Simulation summary

Cd3SbBrCl2 in Pm / PBEsol+D3(BJ) (remark: doubtful: it includes the strain energy of another functional's geometry) / enthalpy of mixing ΔH_mix from the Pm end members Cd3SbBr3 and Cd3SbCl3 -3.863 meV atom⁻¹